DFT results

According to r2SCAN+D4, a neutral S monovacancy in Al<sub>2</sub>SSe<sub>2</sub> (space group I4<sub>1</sub>md, no. 109) (30-atom cell) has a calculated maximum gap around the Fermi energy of 1.525 eV and a calculated highest occupied to lowest unoccupied eigenvalue gap of 1.525 eV.

According to DFT (LDA), a freestanding sheet of ordered In<sub>0.5</sub>Ga<sub>0.5</sub>Te has a calculated maximum gap around the Fermi energy of 1.154 eV and a calculated highest occupied to lowest unoccupied eigenvalue gap of 1.154 eV.

According to DFT-HSE06, barium molybdate (space group I4<sub>1</sub>/amd, no. 141) has a calculated maximum gap around the Fermi energy of 5.545 eV and a calculated highest occupied to lowest unoccupied eigenvalue gap of 5.545 eV. Measurements on BaMoO4 (scheelite, I41/a) find an optical gap of 4.5 eV (powder, ball-milled 5 h at 500 rpm, crystallite size 24 nm, UV-Vis absorption).

At the DD-r2SCANH level, a neutral Rb monovacancy (6-fold site) in glaserite-type Rb<sub>1.5</sub>Na<sub>0.5</sub>RuO<sub>4</sub> (42-atom cell) shows a calculated maximum gap around the Fermi energy of 2.841 eV, a total spin magnetic moment of the cell of 11 μB and a maximum atom-resolved spin moment of 1.113 μB.